Computed values

Formula	Symmetry	Case	Functional	Remark	Result
amorphous In-Ga-Zn oxide (In:Ga:Zn = 2:3:1)	-	O atom (bonded to 1 In and 2 Ga; 2.62 Å from the defect) at interstitial H (charge -1; as a hydroxyl; nearest metals Ga at 2.3 Å, Zn at 2.5 Å, In at 2.6 Å, Ga at 3.1 Å and In at 3.1 Å)	LAK on r2SCAN geometries	such values missed their lab check; a learned potential made the glass; metals trap two of the electrons, and in HSE06 such forms are almost never as stable as charge +1; includes a lasting rearrangement of the glass	¹⁷O quadrupolar coupling constant C_Q 5.51 MHz
monoclinic hafnium dioxide	-	substitutional C impurity at the O site neighboring a substitutional Si impurity at the Hf site, O site with 4 Hf ligands, mean bond length 2.20 Å, net spin moment 1 μB when the charge is +1 and 0 μB when it is 0	r2SCAN	it has rearranged away from the named sites; one charge is never the lowest (negative U); the host also self-traps holes; such energies were too low in their lab check	vertical emission energy for radiative hole capture at charge state 0 1.63 eV; vertical optical ionization energy, hole to the valence band, initial charge state +1 3.90 eV
one iron atom adsorbed on a 1T-phase ZrS2 monolayer	-	-	HSE06//r2SCAN+rVV10	the same calculation in r2SCAN+rVV10 missed its lab check on barriers; the program warned about an electronic state; may depend on the cell and k-mesh; assumes that the spin changes freely along the path	activation energy for adatom hopping along the easiest direction 0.838 eV
clean Co(0001)	-	surface Co atom (bonded to 9 Co, and to Ta of the adsorbate; 0.1 Å below the adsorbate-free surface's top heavy atom) beside intact adsorbed TaCl5, at a coverage of 1.19/nm²	r2SCAN+rVV10	-	d_min(Co–Co) 2.31 Å; maximum Co–Co bond length 2.50 Å; Co–Ta(ads) bond length 2.41 Å
normal Ga-O bond in the near-interface region of Al2SiO5 on GaN(0001)	-	0.1 Å into the amorphous Al2SiO5 from interface 1, the Ga face, (0001), of GaN against Al2SiO5, total charge 0, reaction: Ga-O + H2 → Ga-H + H-O	HSE06 + transition-state theory with a kT/h prefactor	one path at one site in one model; not checked against measurements	log₁₀ of the forward reaction rate (s⁻¹) including zero-point energy at 125 °C -2.3; log₁₀ of the forward reaction rate (s⁻¹) including zero-point energy at 400 °C 4.2
non-crystalline Ga-Zn oxide of metal composition Ga:Zn = 2:1	-	O atom (bonded to 2 Ga and 1 Zn; to 2 Ga without the defect; 2.78 Å from the defect) at an O vacancy holding two H (charge 0; as two H on metals; the missing O was bonded to 2 Ga and 1 Zn; nearest metals Ga at 2.0 Å, Zn at 2.0 Å, Ga at 2.3 Å, Ga at 3.2 Å and Ga at 3.2 Å)	LAK on r2SCAN geometries	such values missed their lab check; a learned potential made the glass	¹⁷O quadrupolar coupling constant C_Q 5.14 MHz
amorphous In-Ga-Zn-O (In:Ga:Zn = 1:3:6)	-	random atom, pristine	LAK ΔSCF on r2SCAN geometries	not checked against measurements; a learned potential made the glass	O 1s core-level binding energy shift relative to the O average in the defect-free film, averaged over the 9 sites bonded to 1 Ga and 2 Zn -0.16 eV; O 1s core-level binding energy shift relative to the O average in the defect-free film, averaged over the 9 sites bonded to 1 Ga and 3 Zn 0.00 eV; O 1s core-level binding energy shift relative to the O average in the defect-free film, averaged over the 3 sites bonded to 1 In and 2 Ga 0.29 eV; O 1s BE shift vs. the defect-free film's O mean (average of the 6 sites with 1 In, 1 Ga, and 1 Zn nearest neighbors) -0.10 eV; O 1s BE shift vs. the defect-free film's O mean (average of the 7 sites with 1 In, 1 Ga, and 2 Zn nearest neighbors) -0.05 eV; O 1s core-level binding energy shift relative to the O average in the defect-free film, averaged over the 3 sites bonded to 1 In and 2 Zn -0.75 eV
(Sc, Mo)-codoped t-ZrO2 (P42/nmc) with dopants on 12.5% and 6.25% of cation sites, respectively	-	cell and ions relaxed to zero stress, single Zr26Sc4Mo2O64 SQS cell	r2SCAN+rVV10	-	crystal density 5.846 g/cm³; effective IR-active phonon frequency 245 cm-1
Si2H6 adsorbed on a Co/Si-terminated CoSi(100) slab already carrying 1.3 iPr-amd per nm²	-	1.56 nm² cell, iPr-amd: N,N'-diisopropylacetamidinate	r2SCAN+rVV10//rev-vdW-DF2	the same calculation in rev-vdW-DF2 missed its lab check on clean surfaces; it may split as it lands; an adsorbed state may be short-lived; the slab's lower magnetic state isn't used; the clean surface's cell may differ in width	ΔE_ads relative to the clean surface (positive = weaker adsorption) 0.12 eV
bimolecular gas-phase exchange TiF4 + Ga(CH3)3 → Ti(CH3)F3 + Ga(CH3)2F	-	-	ωB97M-V on a saddle from the learned potential OrbMol-v2	not checked against measurements; DFT didn't confirm this saddle	relative electronic energy of the singlet TS for step 2 of 2 (separated reactants taken as zero) -4.2 kJ/mol
(0001) face of wurtzite-structure ZnO after hydroxylation, carrying 5.6 OH bridges per nm²	-	N atom (in C4H12InN2; bonded to 2 C and In) of the adsorbed product of the step O-H* + In(NMe2)3 → O-In(NMe2)2* + HNMe2, at a coverage of 0.92/nm²	HSE06 ΔSCF on r2SCAN+rVV10 geometries	not checked against measurements; the slab has an unscreened polarization field; the product may have lower forms	core-level N 1s binding-energy shift (relative to N bonded to 2 C and In in gaseous In(NMe2)3) -2.83 eV
clean Ag(111)	-	ordered monolayer of the sulfonic acid C18H38O3S (R-SO3H → RSO3* + ½ H2, R = octadecyl), 4.63 molecules/nm², 1 per cell	BEEF-vdW on rev-vdW-DF2 geometries	this kind of calculation missed its lab check; such changes were mostly too negative	work-function modification Δϕ due to the coating -0.84 eV
HF-mediated Ga–O bond scission in the Ga2O3 model cluster GaF2(H2O)-OGa(OH)2(H2O) in water	-	3 additional explicit waters, etchant concentration 1 mol/L, via initial coordination of the entering group to the metal	ωB97M-V/SMD//B3LYP-D4	this method missed its lab check; the change with temperature is unreliable; the metal has fewer neighbors than in many solids, so may react far more easily than its film; the metal may hold too few waters; ωB97M-V's barriers on metals are below measured ones; forms with a further bridge, which can be much lower, were left out	overall free-energy barrier ΔG‡ (80 °C, largest climb from the reactants or any earlier minimum) 45.4 kJ/mol; log10 of the pseudo-first-order Eyring rate constant per bond in s⁻¹ at 80 °C and 1 mol/L etchant 6.2
α-AlF3(01-12) at its sixfold-coordinated site	-	reaction AlI3* → Al vacancy + AlI3(g) at a top Al atom (originally bonded to 6 F), A = 1.92 nm² per surface cell	HSE06-D3(BJ)//r2SCAN+rVV10	not checked against measurements; a state may be metastable	energy change on desorption of the etch product 2.87 eV
silicon(IV) oxide	P4_12_12	low cristobalite, [001] uniaxial tensile loading, transverse and shear stresses relaxed	r2SCAN	past the first instability in r2SCAN	true stress at 45% tensile strain 53.1 GPa; true stress at 47.5% tensile strain 56.9 GPa; true stress at 50% tensile strain 60.5 GPa; true stress at 51.2% tensile strain 62.0 GPa
monoclinic gallia	-	substitutional Be impurity at the Ga site neighboring a substitutional Ti impurity at the Ga site, charge +1, spin 1/2, on the Ga site with 4 O at a mean 1.84 Å and the Ga site with 6 O at a mean 2.00 Å, about Cs symmetry, nucleus: O with 1 Be at 1.59 Å and 2 Ga at 1.83 to 1.94 Å, 2.68 Å from the atom with the most spin, mean of 2 alike	DD-PBE0 on HSE06 geometries	-	a_iso(¹⁷O) -3.18 MHz; axial component of the ¹⁷O hyperfine tensor, (A∥ − A_iso)/2 -4.15 MHz; nuclear quadrupole coupling constant of ¹⁷O 5.55 MHz; net unpaired spin inside the atomic Voronoi polyhedron 0.021 electrons